A complex of a vanadium-on-Si substitution and a C vacancy in 4H-SiC (4H polytype, charge 0, spin 1/2, on the hexagonal site of C and the hexagonal site of Si, about Cs symmetry, nucleus: C with 3 Si at 1.86 to 1.89 Å and 1 V at 2.05 Å, 2.05 Å from the atom with the most spin, mean of 2 alike) was studied in r2SCAN on HSE06 geometries, where its spin density integrated over the atom's Voronoi cell equals -0.012 electrons.
Within PBEsol on HSE06 geometries, a complex of a C-on-O substitution and a Ti-on-Hf substitution (CO–TiHf) in m-HfO2 (charge +1, spin 1/2, on the O site with 3 Hf at a mean 2.08 Å, about C1 symmetry, nucleus: Hf with 6 O at 2.04 to 2.24 Å and 1 C at 2.36 Å, 2.36 Å from the atom with the most spin) (remark: this charge is never the stable one) is found to have a spin density integrated over the atom's Voronoi cell of 0.012 electrons.